{"compound": "hexagonal CaCuP", "space_group": "P63/mmc", "method": "HISS", "volume [Å³ per atom]": 18.5}
{"compound": "monoclinic BiIn3Se6", "space_group": "Pm", "method": "rVV10", "volume [Å³ per atom]": 27.9}